Computed values

Task: estimate the r2SCAN meta-GGA result for tetragonal Pt9AgSn2 (space group No. 123).
Answer: reflectivity for light of wavelength 450 nm 57 %, reflectivity for light of wavelength 550 nm 66 %, reflectivity for light of wavelength 633 nm 67 % and reflectivity for light of wavelength 650 nm 67 %

Task: estimate the r2SCAN meta-GGA result for monoclinic Ba3TeO6 (space group No. 14).
Answer: closest Te–O contact distance 1.94 Å and closest Ba–O contact distance 2.55 Å

Task: estimate the r2SCAN meta-GGA result for orthorhombic ScNiB4 (space group No. 55).
Answer: magnitude of the Ni quadrupole coupling constant 14.3 MHz and highest Ni NQR frequency 7.29 MHz

Q: What does r2SCAN meta-GGA give for orthorhombic Nb2Ru2Zn (space group No. 63)?
A: The reflectivity for light of wavelength 450 nm is 62 %, the reflectivity for light of wavelength 550 nm is 58 %, the reflectivity for light of wavelength 633 nm is 57 % and the reflectivity for light of wavelength 650 nm is 56 %.